Calculated properties

According to r²SCAN, intermetallic Ni$_{5}$RhIn$_{3}$Sn$_{3}$ [Pmm2, #25] has a mean Ni Bader volume of 13.3 Å³, a mean Rh Bader volume of 18.3 Å³, a mean In Bader volume of 19.4 Å³ and a mean Sn Bader volume of 22.1 Å³.

At the r²SCAN level, ScCoRu [Imma] shows a mean Sc Bader volume of 10.7 Å³, a mean Co Bader volume of 14.6 Å³ and a mean Ru Bader volume of 19.8 Å³.

According to r²SCAN+rVV10, C$_{13}$H$_{8}$CuN$_{7}$S [P2$_{1}$/m, #11] has a mean Cu Bader volume of 13.1 Å³, a mean C Bader volume of 9.4 Å³, a mean N Bader volume of 14.7 Å³, a mean H Bader volume of 5.8 Å³ and a mean S Bader volume of 27.7 Å³.

According to r²SCAN, intermetallic BaCuAg [P$\bar{6}$m2, #187] has a mean Ba Bader volume of 28.6 Å³, a mean Cu Bader volume of 24.0 Å³ and a mean Ag Bader volume of 29.2 Å³.